First-principles data

Formula; Symmetry; Case; Method; Remark; Result
WPd3Cu2; P4/mmm, No. 123; -; EAM (force field); doubtful: it relaxed to a cell whose proportions differ from the given one's by over 8%; minimum optical phonon frequency ω_min at the Γ point (imaginary modes negative) 60.68 cm⁻¹
HfZrBi; I4mm; (110) surface, 13.2 Å film; HSE06 hybrid DFT; doubtful: it includes the strain energy of another functional's geometry; surface energy 1.3 J m-2
Sr3Ag2Ga7; C2/m, No. 12; -; TM; -; N(E) within ~0.4 eV of EF 0.388 states/eV per atom
TaRuCoZn; F-43m; (110) surface, 12.7 Å film; BLYP; -; N(E) within ~0.2 eV of EF 0.542 states/eV per atom
Sn2SiSe3S; Cm, No. 8; -; PET-OMAD-S (machine-learned potential); -; cell volume per atom 28 Å³ per atom
Zr3Nb2N5; C2/m, No. 12; neutral hydrogen interstitial, 30-atom cell; HSE06 hybrid DFT; -; N(E) within ~0.4 eV of EF 0.230 states/eV per atom
Ca2Au2Zn; -; (100)-oriented slab, about 11 Å thick (on the ordered crystal's own axes), with Sr for the outermost Ca; DFT (PBEsol); doubtful; N(E) within ~0.2 eV of EF 0.467 states/eV per atom
Na3GaI4; I4/mmm; (100) surface, 6.4 Å film; r2SCAN meta-GGA; -; electron affinity 2.1 eV